{"compound": "(100)-oriented monoclinic Cd2SnO4 surface", "space_group": "No. 12", "system": "10.0 Å film", "method": "HSE06", "γ_surf [J m⁻²]": 0.59}